Nb-Co compound NbCo2 (Fd-3m), niobium-site titanium, on 1 of 8 sublattice sites by PBEsol -> DOS near EF (about ±0.4 eV) 1.490 states/eV per atom